Computed values

HSE run on trigonal Sr₂CaO₃ in P3̄m1 finished: computed least direct gap = 5.07 eV
HSE run on monoclinic ScInAl₂O₆ in P2₁/m finished: computed least direct gap = 5.14 eV
HSE run on BiMgO(PO4) in P21/c finished: computed least direct gap = 5.47 eV, computed band gap with spin-orbit coupling = 4.77 eV
r²SCAN run on orthorhombic PdTiCl₆ in Fdd2 finished: computed least direct gap = 1.46 eV
HSE run on trigonal ZnI₂ (zinc(II) iodide) in P3̄m1 finished: computed least direct gap = 3.34 eV, computed band gap with spin-orbit coupling = 2.59 eV [observed: ZnI2 (I41/acd): band gap 4.75 eV]
HSE run on orthorhombic Cs₂Au₂SnS₄ in Fddd finished: computed least direct gap = 3.10 eV, computed band gap with spin-orbit coupling = 2.87 eV
HSE run on MgS in P63/mmc finished: computed least direct gap = 4.00 eV
HSE run on rhombohedral Na₄CaSc(PO₄)₃ in R3c finished: computed least direct gap = 6.34 eV